Simulation summary

We ran HSE06 on CaSr$_{3}$O$_{4}$ (Cmmm) and found that its theoretical lowest direct band-gap energy E$_{dir}$ is 4.824 eV.
We ran CAM-B3LYP on AgKO$_{2}$ (Cmcm) and found that its theoretical lowest direct band-gap energy E$_{dir}$ is 6.285 eV.
We ran r2SCAN on TaPb$_{2}$ScO$_{6}$ (P4/mmm) (at p = 8 GPa) and found that its theoretical lowest direct band-gap energy E$_{dir}$ is 2.343 eV.
When Na$_{2}$H$_{4}$ScO$_{4}$Cl (P4/nmm) is calculated with GW (G0W0@r2SCAN), the theoretical lowest direct band-gap energy E$_{dir}$ is 7.188 eV.
When α-CO (P213) (-1.2% uniaxial strain along [001]) is calculated with HSE06+D3 (remark: doubtful: the cells may differ in a second way, such as a distortion that only some of them made, so their differences needn't come from the stated change), the theoretical lowest direct band-gap energy E$_{dir}$ is 7.910 eV.
When SnMg$_{3}$Se$_{2}$Te$_{2}$ (R3m) (biaxially strained by -2.4% in the (11-20) plane) is calculated with r2SCAN+rVV10, the theoretical lowest direct band-gap energy E$_{dir}$ is 1.495 eV.
When AgS$_{2}$TaO$_{7}$ (Cmcm) ((100) plane strained biaxially by +1.6%, remaining dimensions unchanged) is calculated with HSE06+D3(BJ), the theoretical lowest direct band-gap energy E$_{dir}$ is 3.641 eV.
We ran HSE06 on lanthanum yttriate (R-3) (biaxially strained by -0.75% in the (11-20) plane) and found that its theoretical lowest direct band-gap energy E$_{dir}$ is 5.933 eV, its strain energy is 1.009 meV atom⁻¹ and its ⟨σ$_{∥}$⟩ (tension positive) is -1.374 GPa.
When Mg5S4Te (I-4) is calculated with HSEsol, the theoretical lowest direct band-gap energy E$_{dir}$ is 3.750 eV and the median of the energy distribution of optical transitions is 7.201 eV.
We ran HSE06 on Sc$_{2}$Ba$_{2}$O$_{5}$ (P4/mmm) and found that its theoretical lowest direct band-gap energy E$_{dir}$ is 2.986 eV, its Hill-averaged shear modulus G$_{H}$ is 48.25 GPa, its Young's modulus (Voigt–Reuss–Hill average) is 127.1 GPa, its elastic tensor component C$_{11}$ is 174.1 GPa, its elastic tensor component C$_{12}$ is 143.6 GPa and its elastic tensor component C$_{13}$ is 65.20 GPa.
When TiPbGeO$_{5}$ (C2/c) is calculated with r2SCAN0, the theoretical lowest direct band-gap energy E$_{dir}$ is 4.108 eV and the median of the energy distribution of optical transitions is 8.829 eV.
When ZnCdMg$_{2}$O$_{4}$ (Pm) (uniaxial strain ∥ [100]: +1.6%) is calculated with PBEsol, the theoretical lowest direct band-gap energy E$_{dir}$ is 1.371 eV.
We ran HSE06@PBE on LuY$_{3}$La$_{2}$O$_{9}$ (P3m1) (uniaxial ε_[0001] = -3.6%, ε$_{⊥}$ = 0) and found that its theoretical lowest direct band-gap energy E$_{dir}$ is 5.630 eV.
We ran r2SCAN+D3(BJ) on C$_{7}$H$_{5}$P (Pc) and found that its theoretical lowest direct band-gap energy E$_{dir}$ is 3.393 eV.
We ran GW (G0W0@LDA) on W2S2SeTe (P3m1) (-3% biaxial strain in the (0001) plane) and found that its theoretical lowest direct band-gap energy E$_{dir}$ is 1.741 eV.
We ran PBEsol0 on Pb$_{3}$Si$_{3}$N$_{8}$ (P-6) (biaxially strained by +0.8% in the (0001) plane) and found that its theoretical lowest direct band-gap energy E$_{dir}$ is 1.871 eV.